Simulation summary

[Boltzmann equation in r²SCAN] Ru2Ge3 in Pbcn: share of the lattice thermal conductivity that is tunnelling between modes at 300 K by the Boltzmann equation in r2SCAN = 20.57 %, ratio of the best direction's lattice thermal conductivity to the worst's at 300 K by the Boltzmann equation in r2SCAN = 1.39, lattice thermal conductivity in its worst direction at 300 K by the Boltzmann equation in r2SCAN = 2.30 W/(m K), mean width of the phonons, as a share of their frequency, at 300 K by the Boltzmann equation in r2SCAN = 1.58 %, mean lattice thermal conductivity in r2SCAN at 300 K = 2.69 W/(m K)